Ba₂Cu₂HfS₅ (barium copper hafnium sulfide) [C2/m] by DFT (r2SCAN) → B/G 1.78, P-wave velocity VP 4.35 km s⁻¹, transverse acoustic velocity 2.46 km s⁻¹, mean sound velocity vm 2.74 km s⁻¹, characteristic Debye temperature Θ 290 K, minimum lattice thermal conductivity κ_min 0.65 W/mK